| formula | space group | case | theory | remark | CQ(⁶⁷Zn) [MHz] | Voronoi spin population of the atom [electrons] |
|---|---|---|---|---|---|---|
| zincite (ZnO) | - | Na-S pair (Na_Zn–S_O), charge 0, spin 1/2, about C3v symmetry, nucleus: Zn with 3 O at 1.93 to 1.96 Å and 1 S at 2.28 Å, 2.28 Å from the atom with the most spin, mean of 3 alike | PBEsol on HSE06 geometries | this charge is never the stable one; not a gapped ground state in this method | 15.8 | 0.012 |
| bixbyite In2O3 | Ia-3 | Ti-Zn pair (Ti_In–Zn_In), charge +1, spin 1/2, on the In site with 6 O at a mean 2.19 Å and the In site with 6 O at a mean 2.19 Å, about C1 symmetry, nucleus: Zn with 4 O at 1.98 to 2.13 Å, part of the defect, 2.68 Å from the atom with the most spin | PBEsol on HSE06 geometries | a lower, rearranged state exists | -7.74 | 0.019 |
| wurtzite AlN | P63mc | Zn on Al's site next to Zn on Al's site, charge 0, spin 1, about Cs symmetry, nucleus: Zn with 4 N at 1.97 to 2.20 Å, part of the defect, 2.2 Å from the atom with the most spin | PBEsol on HSE06 geometries | not a gapped ground state in this method; sensitive to the k-mesh | 37.0 | 0.066 |